## gaseous Y(tBu)Cl2, name: (tert-butyl)dichloroyttrium
ωB97X-D3(BJ) results
Hirshfeld atomic charge of Y: 0.76 e
t-butyl Hirshfeld charge: -0.10 e
Hirshfeld net atomic charge on each chlorine: -0.33 e

## electron attachment to an isolated Mo(OH)₃ molecule with dissociation into neutral Mo(OH)₂ and the OH⁻ anion
CCSD(T)//ωB97X-D3(BJ) results
remark: not checked against measurements
thermochemical threshold E_th(0 K): 2.67 eV

## sinoite (Si₂N₂O), C_N defect, charge 0, C1 symmetry
r2SCAN meta-GGA results
⟨d(C–Si)⟩ over 3 Si neighbors of the defect C: 1.805 Å
total spin moment m_spin: 1 Bohr magnetons

## CH₃NH₂* -> CH₂NH₂* + H* on RhSi(011) with the MnP structure, Si-terminated, in the b < a < c setting
rev-vdW-DF2 results
remark: not checked against measurements
ΔE of reaction with adsorbates at infinite separation: 0.54 eV

## (1 1 1) Ni₂Si surface (Pnma), outer planes as cut: Ni/Ni/Ni/Ni at depths of 0.0/0.2/0.3/0.4 Å, axes: 5.0 × 3.7 × 7.0 Å
optB88-vdW//rev-vdW-DF2 results
remark: not checked against measurements
E_surf (at mid-range chemical potentials): 2.46 J/m2

## Ca-doped antipolar orthorhombic Pbca Hf₀.₅Zr₀.₅O₂ with 9.38% Ca on the cation sites and 4.69% charge-compensating O vacancies on the O sites, stress-free, one quasi-random Zr15Hf14Ca3O61 cell
r²SCAN+rVV10 results
remark: not checked against measurements
shortest pseudocubic lattice parameter: 5.069 Å
intermediate edge length of the pseudocubic cell: 5.128 Å
longest pseudocubic lattice constant: 5.199 Å

## (101) face of alpha-cristobalite SiO₂ carrying 4.9 hydroxyls per square nanometre as single silanols, Hf atom (in Cl3GeH2HfO3; bonded to O and 3 Cl, and to O of the surface) of the adsorbed product of the step Ge-O-H* + HfCl4 → Ge-O-HfCl3* + HCl (earlier: GeCl4 binds at O-H and loses Cl as HCl, then H2O replaces the grafted group's Cl with OH, releasing HCl (three times)), coverage 0.61 per nm²
r²SCAN+rVV10 results
remark: the product may have lower forms
bond length d(Hf-O): 1.92 Å
min. Hf-Cl bond distance: 2.31 Å
length of the longest hafnium–chlorine bond: 2.42 Å
Hf–O(surf) bond length: 2.25 Å
vertical position with respect to the top non-H surface atom prior to adsorption: 1.9 Å

## bare a-InGaZnO₄, N atom (in C2H8NSi; bonded to 2 C and Si, and to Zn of the surface) of reacted SiH3(NMe2) (split into C2H8NSi (on O and Zn) and H (on Ga)), coverage 0.86 per nm²
PBEsol ΔSCF on r²SCAN+rVV10 geometries results
remark: not checked against measurements; one small patch, and a learned potential made the glass; other products may be lower
core-level N 1s binding-energy shift (relative to N bonded to 2 C and Si in gaseous SiH3(NMe2)): 1.08 eV

## the reactant complex of the gas-phase protolysis Al(CH3)2Cl + N2H4 → Al(NH2NH)(CH3)Cl + CH4, singlet
ωB97X-D3(BJ) results
Al-C bond length (bond that breaks during the reaction): 1.96 Å
aluminum-carbon bond order from Mayer analysis for the bond that the reaction breaks: 1.07
H-N bond length (bond that breaks during the reaction): 1.02 Å
hydrogen-nitrogen bond order from Mayer analysis for the bond that the reaction breaks: 0.94
distance between the Al and N atoms that become bonded in the reaction: 2.06 Å
aluminum-nitrogen bond order from Mayer analysis for the bond that the reaction forms: 0.55

## pristine Cu(100), ordered monolayer of the phosphonic acid C8H19O3P (R-PO(OH)2 → RPO3* + H2, R = octyl), 5.26 molecules per nm², 2 per cell
rev-vdW-DF2 results
remark: this kind of calculation missed its lab check; such tilts were far too large
average chain tilt angle with respect to the surface normal: 30 deg

## gaseous GeMe2(OMe)2, name: dimethoxydimethylgermane
binary-encounter-Bethe (BEB) theory on Hartree-Fock orbitals with an ωB97M-V threshold results
remark: not checked against measurements
peak electron-impact TICS: 17.1 Å²
energy of the electron-impact ionisation cross-section maximum: 80 eV

## Pca2_1 HfO₂ with 12.5 cat.% Al filling consecutive cation layers one by one along the a axis and compensating V_O on 3.12% of O sites, stress-free, Hf28Al4O62 cell, single domain, axis 1 the long one and 3 along the polarization as counted from fluorite
DFT (PBEsol) results
remark: not checked against measurements
elastic constant C11: 272 GPa
elastic constant C22: 355 GPa
elastic constant C33: 350 GPa
elastic constant C23: 115 GPa
elastic constant C13: 76 GPa
elastic constant C12: 108 GPa

## gas-phase electron-impact dissociative ionization e + MoO₂(OH)₂ → MoO(OH)₂⁺ + O + 2e
CCSD(T)//ωB97X-D3(BJ) results
remark: not checked against measurements; some of this molecule's thresholds have a large triples correction
thermochemical threshold E_th(0 K): 14.53 eV

## a-InZnO (In:Zn = 5:1), In atom (bonded to 6 O; 3.70 Å from the defect) at interstitial H (charge +1; as a hydroxyl; nearest metals In at 2.5 Å, In at 2.6 Å, In at 2.7 Å, In at 2.9 Å and In at 3.0 Å)
HSE06 on r²SCAN geometries results
remark: such values missed their lab check, which had only other elements; a learned potential made the glass
¹¹⁵In quadrupolar coupling constant C_Q: 220 MHz

## TlCu₆S₄ (I4/mmm), r2SCAN structure
HSE06 + Boltzmann transport with a constant mean free path results
remark: the same calculation in r2SCAN missed its lab check; so anisotropic that a polycrystal's value can lie far from the mean
effective carrier density derived from the magnitude of the averaged Hall coefficient at 295 K: 0.863 ×10²² cm⁻³
Hall mobility per nm of mean free path at 295 K: 1.89 cm² V⁻¹ s⁻¹

## hydroxylated monoclinic HfO₂(1̄11) surface (2.3 terminal OH/nm², 2.3 bridging OH/nm²), C atom (bonded to 2 H and 2 C; 2.4 Å above the adsorbate-free surface's top heavy atom; one of 3 alike) of intact adsorbed HexSH, coverage 0.76 per nm²
HSE06 ΔSCF on r²SCAN+rVV10 geometries results
remark: its lab check passed, but had no case like this
C 1s XPS peak position on a binding-energy scale zeroed at the adsorbate-free surface's vacuum level and calibrated with one measured line: 289.88 eV

## the gas-phase dissociative ionization e⁻ + Zr(NEtMe)4 → Zr(NEtMe)3⁺ (rearranged) + NEtMe + 2 e⁻
r²SCAN-D4//ωB97X-D3(BJ) results
remark: not checked against measurements
thermochemical threshold E_th(0 K): 8.27 eV

## gas-phase oxidative addition RhCp + SiH2Cl2 → RhH(SiHCl2)Cp
ωB97X-D3(BJ) results
Hirshfeld partial charge on the Rh atom of the first reactant: 0.23 e
bond distance d(Si–H) (reactant 2, reacting bond): 1.47 Å
BO_Mayer(Si–H) of the reacting bond in reactant 2: 0.94
net atomic charge of Si in the second reactant from Hirshfeld analysis: 0.35 e

## gas-phase reaction SbH2(OEt) → SbH3 + MeCHO
r²SCAN-D4//PBE0-D3(BJ) results
remark: not checked against measurements
reaction enthalpy change, ΔH_rxn (298 K): 66.1 kJ/mol

## Ta (Im3̄m), freestanding 0.48-nm-thick (111)-oriented thin film, 5 atomic layers
r2SCAN meta-GGA results
remark: magnetic here, unlike the bulk, perhaps spuriously; functionals differ widely on its moments
DOS at E_F: 0.722 states/(eV atom)

## beta-Si₃N₄, Ag_Si defect, net spin 2 μB at charge -1 and 1 μB at charge -2
r2SCAN meta-GGA results
total mass-weighted distortion ΔQ (-1/-2): 1.36 amu^½ Å
largest single-atom relaxation between charge states -1 and -2: 0.11 Å

## amorphous 1:4:1 indium-gallium-zinc oxide, O atom (neighbours Ga at 1.83 Å (which has 4 O), Ga at 1.89 Å (4 O), Ga at 1.92 Å (4 O); 2.22 Å from the defect) at an O vacancy (charge +2; the missing O was bonded to 3 Ga; nearest metals Ga at 2.0 Å, Ga at 2.1 Å, Ga at 2.2 Å, Ga at 2.9 Å and Ga at 3.5 Å)
LAK ΔSCF on r²SCAN geometries results
remark: not checked against measurements; a learned potential made the glass; includes a lasting rearrangement of the glass; without the cell's charged background, about 0.2 eV higher per unit of positive charge
ΔBE(O 1s) relative to the O mean in the defect-free film: 0.87 eV

## interstitial C at the (011) twin boundary of C54-TiSi₂, 0.88 solute atoms per nm², with a the shortest axis and c the longest
r2SCAN meta-GGA results
d_min(C-Si): 1.92 Å
C solute Bader net charge: -2.68 e
expansion normal to the boundary relative to the clean boundary: 0.03 Å

## TaSi₂ (P6₂22), random vacancies on the Ta sublattice, 3.2 per 100 lattice sites, or 10% of the Ta sites
DFT (PBEsol) results
typical nearest-neighbor distance d(Ta–Ta): 3.19 Å
typical d_NN(Ta→Si): 2.59 Å
typical nearest-neighbor distance d(Si–Si): 2.54 Å